{"formula": "NiInAsO6", "sg": "P312", "case": "(11-20) surface", "xc": "r2SCAN+rVV10", "ionization potential (semilocal DFT) [eV]": 8.22, "EA (semi-local DFT) [eV]": 6.65}
{"formula": "O5 Os1 Sr1", "sg": "P212121, no. 19", "case": "(100) facet", "xc": "r2SCAN+rVV10", "ionization potential (semilocal DFT) [eV]": 6.35, "EA (semi-local DFT) [eV]": 4.41}
{"formula": "CoAuO2", "sg": "P63/mmc", "case": "(10-10) surface, against: TiO2", "xc": "r²SCAN", "ionization potential (semilocal DFT) [eV]": 5.39, "EA (semi-local DFT) [eV]": 4.77}
{"formula": "Rb3Cu3As2", "sg": "R-3m", "case": "(0001) surface", "xc": "r2SCAN+rVV10", "ionization potential (semilocal DFT) [eV]": 2.05, "EA (semi-local DFT) [eV]": 0.46}
{"formula": "Cd2Ta2O7", "sg": "Fd-3m", "case": "(211) surface", "xc": "r2SCAN+rVV10", "ionization potential (semilocal DFT) [eV]": 6.54, "EA (semi-local DFT) [eV]": 3.92}
{"formula": "Bi1 Cl6 Li1 Mg1", "sg": "R3, no. 146", "case": "(0001) facet, against: GaAs", "xc": "r2SCAN+rVV10", "ionization potential (semilocal DFT) [eV]": 7.86, "EA (semi-local DFT) [eV]": 3.79}
{"formula": "Na2Zn3PdCl12", "sg": "P-31m", "case": "(0001) surface", "xc": "r2SCAN+rVV10", "ionization potential (semilocal DFT) [eV]": 8.20, "EA (semi-local DFT) [eV]": 6.26}
{"formula": "Cl2 Mo2 O5", "sg": "C2/m, no. 12", "case": "(001) facet", "xc": "r2SCAN+rVV10", "ionization potential (semilocal DFT) [eV]": 8.31, "EA (semi-local DFT) [eV]": 6.06}
{"formula": "PbAs2O6", "sg": "P-31m", "case": "(0001) surface", "xc": "r2SCAN+rVV10", "ionization potential (semilocal DFT) [eV]": 5.30, "EA (semi-local DFT) [eV]": 2.13}
{"formula": "Ag1 P1 S4 Tl2", "sg": "C222, no. 21", "case": "(010) facet", "xc": "r2SCAN+rVV10", "ionization potential (semilocal DFT) [eV]": 4.32, "EA (semi-local DFT) [eV]": 2.77}
{"formula": "zinc difluoride", "sg": "P-3m1, no. 164", "case": "(0001) facet", "xc": "r2SCAN+rVV10", "ionization potential (semilocal DFT) [eV]": 9.28, "EA (semi-local DFT) [eV]": 4.65}
{"formula": "In2ZrBr6", "sg": "P4/mnc", "case": "(101) surface, against: TiO2", "xc": "r2SCAN+rVV10", "ionization potential (semilocal DFT) [eV]": 6.48, "EA (semi-local DFT) [eV]": 4.19}